Crystal & Space group & System & Method & Result \\
\hline
BaGeN2 & Cmce & no spin & r2SCAN+rVV10 & bulk modulus 104 GPa \\
La2C2F & C2/m & - & DFT-r2SCAN & V/N 17.6 Å3/atom \\